First-principles data

m-ZrO2, niobium-vacancy pair (Nb_Zr–V_O), charge +1, on the O site with 3 Zr at 2.05 to 2.16 Å, atom: Zr with 6 O at 2.03 to 2.27 Å, 2.1 Å from the defect by DFT (r2SCAN) (remark: the vacancy's electrons may be shared out unevenly) => Zr Bader charge q (ground state) 2.42 e, Δq_Bader(Zr) relative to the pristine bulk -0.24 e